DFT results

Ir3Ge7-type Mo3Sb7, [111] axis strained uniaxially by +0.5%
functional: PET-OMAD-S (machine-learned potential)
energy relative to the unstrained cell: 0.285 meV/atom
uniaxial stress, positive in tension: 0.852 GPa

GeSi3O8 [Pmmm, No. 47], [001] axis strained uniaxially by -0.5%
functional: GGA-PBE
volume: 9 Å³ per atom

SnZnO2 [P4mm, No. 99], under an applied pressure of 0.5 GPa
functional: PBE+D3+U
calculated band gap: 1.3 eV

rocksalt SiC [Fm-3m, No. 225]
functional: GGA-PBEsol
density of states within about 0.2 eV of the Fermi level: 0.140 states/eV per atom
energy relative to the P63mc (form 1) structure: 657.3 meV/atom

NaCuF2 [P4/mmm, No. 123]
functional: PET-MAD-S 1.6 (machine-learned potential)
bulk modulus: 74 GPa

FePt2Ni [P4/mmm, No. 123]
functional: WC
density of states within about 0.2 eV of the Fermi level: 0.853 states/eV per atom
mean Fermi velocity: 3.538 10⁵ m/s
spin polarisation near the Fermi level: -52.68 %
largest spin moment on one atom: 3.123 μB

HfTiMoS6, sheet
functional: HSE06
net magnetic moment: 0.2 μB per atom

Ta2O5 [I4/mmm, No. 139], under an applied pressure of 2 GPa
functional: GGA-PBEsol
lattice constant a: 5.241 Å
lattice constant c: 9.500 Å
density: 5.625 g/cm³
mean distance to the nearest neighbour: 1.901 Å
shortest distance from O to its first shell of neighbours: 1.877 Å
longest distance from O to its first shell of neighbours: 1.919 Å
expt.: Ta2O5 (orthorhombic) at ambient pressure: density = 8.27 g/cm³